compound, method, remark, thermochemical threshold at 0 K [eV]
dissociative ionization of gaseous WHCl5 into WHCl4 + Cl⁺ + 2 e⁻ by electron impact, B2GP-PLYP-D3(BJ)//ωB97X-D3(BJ), not checked against measurements, 15.21
gas-phase dissociative ionization e⁻ + Si(SiMe3)Cl3 → SiCl3⁺ + SiMe3 + 2 e⁻, PBE0-D3(BJ)//ωB97X-D3(BJ), not checked against measurements, 11.42
gas-phase electron-impact dissociative ionization e + RuOF4 → RuF4⁺ + O + 2e, B2GP-PLYP-D3(BJ)//ωB97X-D3(BJ), not checked against measurements; a ground state's spin is unsure, 15.47
loss of Cl⁻ from CClI3 on gas-phase electron attachment to leave neutral CI3, CCSD(T)//ωB97X-D3(BJ), not checked against measurements, -0.77
gas-phase dissociative ionization e⁻ + In(CH2Ph)Cl2 → In(CH2Ph)Cl⁺ + Cl + 2 e⁻, ωB97M-V//ωB97X-D3(BJ), not checked against measurements, 10.62
gas-phase dissociative electron attachment e⁻ + TeCl(NEtMe) → TeCl + NEtMe⁻, ωB97M-V//ωB97X-D3(BJ), not checked against measurements, 1.33
gas-phase dissociative electron attachment e⁻ + PMe2(OtBu) → PMe(OtBu) + CH3⁻, r2SCAN-D4//ωB97X-D3(BJ), not checked against measurements, 2.88
electron-impact ion-pair formation from gas-phase CrOCl4 giving CrCl4⁺ and O⁻, ωB97M-V//ωB97X-D3(BJ), not checked against measurements; spin-contaminated, 10.96